Computed values

With HSE06 hybrid DFT, we obtain for a nitrogen dopant on an oxygen site paired with a vacancy on the aluminum sublattice in α-Al₂O₃ (charge -3, spin 1/2, about C1 symmetry, nucleus: Al with 6 O at 1.91 to 1.92 Å, part of the defect, 3.71 Å from the atom with the most spin) (remark: the isotropic part lacks core polarization) a smallest-magnitude principal value of the ²⁷Al hyperfine tensor of 0.51 MHz, an intermediate-magnitude principal component of A(²⁷Al) of -0.73 MHz and a largest-magnitude principal component of A(²⁷Al) of -0.74 MHz.
With HSE06 hybrid DFT, we obtain for an interstitial hydrogen atom paired with an interstitial hydrogen atom in AlN (charge -1, spin 1/2, about C3v symmetry, nucleus: Al with 4 N at 1.88 to 1.89 Å, 3.83 Å from the atom with the most spin, mean of 3 alike) (remark: this charge is never the stable one; the isotropic part lacks core polarization) a smallest-magnitude principal value of the ²⁷Al hyperfine tensor of 2.13 MHz, an intermediate-magnitude principal component of A(²⁷Al) of 2.35 MHz and a largest-magnitude principal component of A(²⁷Al) of 3.87 MHz.